{"formula": "trigonal ZnSiN2", "sg": "P3m1, #156", "xc": "DFT (LDA)", "elastic stiffness c13 [GPa]": 98.06, "elastic stiffness c33 [GPa]": 435.6, "elastic stiffness c44 [GPa]": 78.74, "Poisson's ratio (Hill)": 0.279, "speed of sound (longitudinal, polycrystalline) [km/s]": 8.163, "shear sound speed (polycrystalline) [km/s]": 4.521}
{"formula": "trigonal YAlN2 (yttrium aluminum nitride)", "sg": "P3m1, #156", "xc": "optB88-vdW", "elastic stiffness c13 [GPa]": 104.7, "elastic stiffness c33 [GPa]": 206.5, "elastic stiffness c44 [GPa]": 27.71, "Poisson's ratio (Hill)": 0.359, "speed of sound (longitudinal, polycrystalline) [km/s]": 6.663, "shear sound speed (polycrystalline) [km/s]": 3.122}
{"formula": "AgCuAl", "sg": "P3m1", "xc": "DFT (PBEsol)", "elastic stiffness c13 [GPa]": 79.43, "elastic stiffness c33 [GPa]": 218.7, "elastic stiffness c44 [GPa]": 36.52, "Poisson's ratio (Hill)": 0.353, "speed of sound (longitudinal, polycrystalline) [km/s]": 4.789, "shear sound speed (polycrystalline) [km/s]": 2.283}
{"formula": "trigonal Al3P2As", "sg": "P3m1, #156", "xc": "DFT (r2SCAN)", "elastic stiffness c13 [GPa]": 42.66, "elastic stiffness c33 [GPa]": 170.8, "elastic stiffness c44 [GPa]": 43.48}
{"formula": "trigonal La2YLuO6 (lanthanum yttrium lutetium oxide)", "sg": "P3m1, #156", "xc": "DFT (PBEsol)", "elastic stiffness c13 [GPa]": 102.4, "elastic stiffness c33 [GPa]": 152.4, "elastic stiffness c44 [GPa]": 77.34, "Poisson's ratio (Hill)": 0.372, "speed of sound (longitudinal, polycrystalline) [km/s]": 5.091, "shear sound speed (polycrystalline) [km/s]": 2.299}
{"formula": "tetragonal ZrVC2 (zirconium vanadium carbide)", "sg": "P4/mmm, #123", "xc": "DFT (r2SCAN)", "elastic stiffness c13 [GPa]": 113.5, "elastic stiffness c33 [GPa]": 546.7, "elastic stiffness c44 [GPa]": 173.2, "Poisson's ratio (Hill)": 0.208, "speed of sound (longitudinal, polycrystalline) [km/s]": 8.924, "shear sound speed (polycrystalline) [km/s]": 5.421}
{"formula": "tetragonal ZrTiN2 (zirconium titanium nitride)", "sg": "P4/mmm, #123", "xc": "DFT (LDA)", "elastic stiffness c13 [GPa]": 113.8, "elastic stiffness c33 [GPa]": 639.3, "elastic stiffness c44 [GPa]": 143.4, "Poisson's ratio (Hill)": 0.241, "speed of sound (longitudinal, polycrystalline) [km/s]": 8.963, "shear sound speed (polycrystalline) [km/s]": 5.237}
{"formula": "hexagonal TaN (tantalum nitride)", "sg": "P63/mmc, #194", "xc": "DFT (PBEsol)", "elastic stiffness c13 [GPa]": 189.9, "elastic stiffness c33 [GPa]": 679.3, "elastic stiffness c44 [GPa]": 230.5, "Poisson's ratio (Hill)": 0.238, "speed of sound (longitudinal, polycrystalline) [km/s]": 6.585, "shear sound speed (polycrystalline) [km/s]": 3.862}
{"formula": "trigonal Al3SbAs2", "sg": "P3m1, #156", "xc": "DFT (PBEsol)", "elastic stiffness c13 [GPa]": 34.50, "elastic stiffness c33 [GPa]": 126.9, "elastic stiffness c44 [GPa]": 30.39, "Poisson's ratio (Hill)": 0.270, "Vickers hardness predicted by an empirical model [GPa]": 5.256, "speed of sound (longitudinal, polycrystalline) [km/s]": 5.321}
{"formula": "tetragonal Ba2CuTeO6", "sg": "I4/m, #87", "case": "on the lattice of Sr2CuTeO6", "xc": "DFT (PBEsol)", "elastic stiffness c13 [GPa]": 141.1, "elastic stiffness c33 [GPa]": 113.2, "elastic stiffness c44 [GPa]": 62.88, "maximum site-projected spin moment [μ_B]": 0.465, "Poisson's ratio (Hill)": 0.331, "speed of sound (longitudinal, polycrystalline) [km/s]": 5.327}
{"formula": "SnSeTe", "sg": "P3m1", "xc": "PBE+D3(BJ)", "elastic stiffness c13 [GPa]": 49.41, "elastic stiffness c33 [GPa]": 67.83, "elastic stiffness c44 [GPa]": 3.02, "Poisson's ratio (Hill)": 0.434}
{"formula": "CsKZnSe2", "sg": "P-4m2", "xc": "DFT (PBEsol)", "elastic stiffness c13 [GPa]": 20.58, "elastic stiffness c33 [GPa]": 52.09, "elastic stiffness c44 [GPa]": 7.52, "Poisson's ratio (Hill)": 0.396}
{"formula": "trigonal CdHgZn2S4 (cadmium mercury zinc sulfide)", "sg": "P3m1, #156", "xc": "DFT (r2SCAN)", "elastic stiffness c13 [GPa]": 46.13, "elastic stiffness c33 [GPa]": 128.0, "elastic stiffness c44 [GPa]": 19.08, "Poisson's ratio (Hill)": 0.346, "speed of sound (longitudinal, polycrystalline) [km/s]": 4.272, "shear sound speed (polycrystalline) [km/s]": 2.072}
{"formula": "Ga2BSbAs2", "sg": "P3m1", "xc": "DFT (PBEsol)", "elastic stiffness c13 [GPa]": 33.78, "elastic stiffness c33 [GPa]": 174.8, "elastic stiffness c44 [GPa]": 44.63, "Poisson's ratio (Hill)": 0.226, "Vickers hardness predicted by an empirical model [GPa]": 7.878, "speed of sound (longitudinal, polycrystalline) [km/s]": 5.154}
{"formula": "hexagonal intermetallic LiPd", "sg": "P-6m2, #187", "xc": "WC", "elastic stiffness c13 [GPa]": 37.22, "elastic stiffness c33 [GPa]": 138.7, "elastic stiffness c44 [GPa]": 22.25, "Poisson's ratio (Hill)": 0.322, "speed of sound (longitudinal, polycrystalline) [km/s]": 4.506, "shear sound speed (polycrystalline) [km/s]": 2.309}
{"formula": "rhombohedral NaZrS2 (sodium zirconium sulfide)", "sg": "R3m, #160", "xc": "DFT (PBE)", "elastic stiffness c13 [GPa]": 30.31, "elastic stiffness c33 [GPa]": 106.8, "elastic stiffness c44 [GPa]": 20.51, "Poisson's ratio (Hill)": 0.280, "speed of sound (longitudinal, polycrystalline) [km/s]": 5.247, "shear sound speed (polycrystalline) [km/s]": 2.899}